Crystal	Case	Method	Remark	Result
a free-standing (110) film of 8 cation layers cut from polar orthorhombic (Pca21) ZrO2	polar axis c, with 2 H2O taken up on each face per 37 Å² cell	r²SCAN+rVV10	not checked against measurements	interlayer spacing between cation layers 1 and 2 (numbered from the surface, averaged over both faces) 1.603 Å; interlayer spacing between cation layers 2 and 3 (numbered from the surface, averaged over both faces) 2.038 Å; interlayer spacing between cation layers 3 and 4 (numbered from the surface, averaged over both faces) 1.617 Å; interlayer spacing between cation layers 4 and 5 (numbered from the surface, averaged over both faces) 2.042 Å
vacuum-separated Hf₀.₅Zr₀.₅O₂ (001) slab containing 6 cation planes and constructed from the non-centrosymmetric orthorhombic structure (space group Pca2_1)	polar axis c, Hf and Zr in alternate planes, at +3% biaxial strain, bare, faces named by its polarization as cut	r²SCAN+rVV10	not checked against measurements; the film left that phase as it relaxed, and what it became depends on the search	separation of cation layers 1 and 2 (layer 1 at the face with positive polarization charge) 2.191 Å; separation of cation layers 2 and 3 (layer 1 at the face with positive polarization charge) 2.784 Å; separation of cation layers 3 and 4 (layer 1 at the face with positive polarization charge) 2.235 Å; separation of cation layers 4 and 5 (layer 1 at the face with positive polarization charge) 2.785 Å; separation of cation layers 5 and 6 (layer 1 at the face with positive polarization charge) 2.191 Å
vacuum-separated HfO₂ (100) slab containing 6 cation planes and constructed from the non-centrosymmetric orthorhombic structure (space group Pca2_1)	2 × 1 surface unit cell, both faces bare, polar direction [001]	r²SCAN+rVV10	not checked against measurements	interlayer spacing between cation layers 1 and 2 (numbered from the surface, averaged over both faces) 2.649 Å; interlayer spacing between cation layers 2 and 3 (numbered from the surface, averaged over both faces) 2.638 Å; interlayer spacing between cation layers 3 and 4 (numbered from the surface, averaged over both faces) 2.629 Å